First-principles data

At the DFT-r2SCAN level, the (112) facet of tetragonal Co1 Ge1 Mn2 (I-4m2, tetragonal) shows a work function φ of 4.39 eV.
According to DFT-PBEsol, the (201) surface of V6InSn (Pm-3) has a work function φ of 4.21 eV.
According to DFT-r2SCAN, the (20-23) surface of VN (P63/mmc) has a work function φ of 3.96 eV. In experiments on VN (Fm-3m), the work function is 3.56 eV.
According to DFT-r2SCAN, the (421) surface of Ti4MnGa3 (P4/mmm) has a work function φ of 3.91 eV.
At the r²SCAN+rVV10 level, the (010) facet of hexagonal vanadium monoarsenide (P6$_3$/mmc, hexagonal) shows a work function φ of 5.09 eV.
At the DFT-r2SCAN level, the (001) surface of HfMnSiH (P4/nmm) shows a work function φ of 3.94 eV.
At the DFT-r2SCAN level, the (210) facet of cubic diruthenium phosphide (Fm-3m, cubic) shows a work function φ of 4.86 eV.
According to DFT-r2SCAN, the (130) surface of Zr3O (Cmmm) has a work function φ of 4.22 eV.
At the DFT-r2SCAN level, the (102) facet of orthorhombic Cr1 Gd2 Ni1 Si4 (Pmmn, orthorhombic) shows a work function φ of 3.31 eV.
According to DFT-PBEsol, the (031) facet of orthorhombic As1 Ga2 Ni3 (Pnma, orthorhombic) (nonmagnetic calculation) has a work function φ of 4.49 eV.
According to DFT-r2SCAN, the (100) facet of tetragonal Mn2 Si1 Ti1 (I4/mmm, tetragonal) has a work function φ of 4.44 eV.
According to DFT-r2SCAN, the (0001) facet of rhombohedral Ge1 Ni9 (R-3m, rhombohedral) has a work function φ of 4.90 eV.
According to DFT-r2SCAN, the (041) surface of PtCdIn2 (Cmcm) has a work function φ of 3.99 eV.
According to DFT-r2SCAN, the (210) facet of tetragonal Tc1 W4 (I4/m, tetragonal) has a work function φ of 4.52 eV.
According to DFT-r2SCAN, the (21-31) facet of rhombohedral Cu3 Ga1 Mn2 (R-3m, rhombohedral) has a work function φ of 4.13 eV.
At the r²SCAN+rVV10 level, the (110) facet of tetragonal Ca1 N1 Pm2 Tl1 (P4/mmm, tetragonal) shows a work function φ of 2.30 eV.
According to DFT-r2SCAN, the (100) surface of Mn7Cu2Ga3 (Immm) has a work function φ of 4.42 eV.
According to DFT-r2SCAN, the (170) facet of orthorhombic Al2 Ni1 Sc1 (Cmcm, orthorhombic) (nonmagnetic calculation) has a work function φ of 3.58 eV.
According to DFT-r2SCAN, the (301) facet of tetragonal Fe4 Ge4 Nb4 Ta1 (I4/m, tetragonal) has a work function φ of 4.34 eV.
At the DFT-r2SCAN level, the (103) facet of tetragonal Al1 Nb1 Rh2 (P4/mmm, tetragonal) shows a work function φ of 4.55 eV.
According to DFT-r2SCAN, the (110) facet of triclinic Fe13 Si2 (P-1, triclinic) has a work function φ of 4.35 eV.
According to DFT-r2SCAN, the (110) facet of cubic Nb4 P3 (I-43d, cubic) has a work function φ of 3.52 eV.
According to DFT-r2SCAN, the (10-12) surface of ScRe2Os2B3C2 (P63/mmc) has a work function φ of 4.87 eV.
According to DFT-r2SCAN, the (015) facet of orthorhombic Mo1 V1 (Imma, orthorhombic) has a work function φ of 3.96 eV.
According to DFT-r2SCAN, the (110) facet of cubic As1 Co2 Ti1 (Fm-3m, cubic) has a work function φ of 4.33 eV.
According to DFT-r2SCAN, the (112) surface of Fe5Si3 (I4/mcm) has a work function φ of 4.55 eV.
According to DFT-r2SCAN, the (021) facet of orthorhombic Fe5 La1 P3 (Cmcm, orthorhombic) has a work function φ of 3.51 eV.
At the DFT-r2SCAN level, the (001) surface of CaFeIrSi2 (I-4m2) shows a work function φ of 2.10 eV.
At the DFT-r2SCAN level, the (11-1) facet of monoclinic Co1 Pd5 Si2 (P2$_1$/m, monoclinic) shows a work function φ of 4.63 eV.
At the DFT-PBEsol level, the (10-11) facet of trigonal As2 C3 Hf4 V1 (P-3m1, trigonal) shows a work function φ of 3.99 eV.
According to r²SCAN+rVV10, the (111) facet of monoclinic Cs1 Fe1 Se2 (C2/c, monoclinic) has a work function φ of 4.02 eV.
According to DFT-r2SCAN, the (10-17) facet of rhombohedral Fe3 Ru1 Y2 (R-3m, rhombohedral) has a work function φ of 3.26 eV.